Calculated properties

compound	space group	method	remark	formation energy [eV/atom]
Ir4Rh4Zn4AlIn3	P-43m	MACE-MPA-0 (machine-learned potential)	-	-0.34
ordered ScSe₀.₈S₀.₂	I4/m	DFT-HSE06	doubtful: it includes the strain energy of another functional's geometry	-1.82
Co-Ni-Pt-Al compound Co₁₀NiPtAl₄	Imm2	N12	doubtful: it includes the strain energy of another functional's geometry	-0.28
LaY3Si4	Amm2	MACE-MPA-0 (machine-learned potential)	-	-0.78
Cd-Ni-Pt-Au compound Cd₆NiPtAu₄	I4/mmm	MS0	doubtful: it includes the strain energy of another functional's geometry	-0.14
Nb₂CoSi₂ (niobium cobalt silicide)	C2/m	DFT-PBEsol	-	-0.75
Mo5Ag	P2/m	MACE-MPA-0 (machine-learned potential)	-	0.25
Ag₂AuVSe₄ (silver gold vanadium selenide)	P-42m	SevenNet-l3i5 (machine-learned potential)	-	-0.34
Mn2Zr2CGe2	I4/mmm	MACE-MPA-0 (machine-learned potential)	-	-0.60
ZrV₃Mo₂N₆ (zirconium vanadium molybdenum nitride)	P3m1	MACE-MPA-0 (machine-learned potential)	-	-0.79
Ti6BP2	P-62m	PET-OMat-S (machine-learned potential)	-	-0.91
Hf-Al compound Hf₈Al	I4/mmm	MACE-MPA-0 (machine-learned potential)	-	-0.06
Bi₃SbW₂O₁₂	Cm	DFT-PBEsol	-	-1.76
Ge₂Si	C2	WC	doubtful: it includes the strain energy of another functional's geometry	0.14
Ti₂NSb	P6₃/mmc	DFT-r2SCAN	-	-1.16
Pd-Ag-Zn compound PdAgZn₂	Fm-3m	DFT-HSE06	doubtful: it includes the strain energy of another functional's geometry	-0.38
Cr-Rh compound CrRh₃	P-6m2	r2SCAN+rVV10	doubtful: it includes the strain energy of another functional's geometry	0.00
BeAg2SiTe4	I-4	DFT-PBEsol	-	-0.11
Fe-Co compound FeCo₄	P-3m1	DFT-r2SCAN	-	0.03
Nb-Rh-Al compound NbRhAl₂	P4/mmm	r2SCAN+D3(BJ)-ATM	-	-0.77
digallium pentatelluride (Ga₂Te₅)	Cmc2₁	r2SCAN+rVV10	-	-0.28
scandium monoxide (ScO)	R-3m	WC	doubtful: it includes the strain energy of another functional's geometry	-3.08
TaNi2Ga	Fm-3m	SevenNet-l3i5 (machine-learned potential)	-	-0.36
MgTl2Cl4	C2/m	WC	doubtful: it includes the strain energy of another functional's geometry	-1.36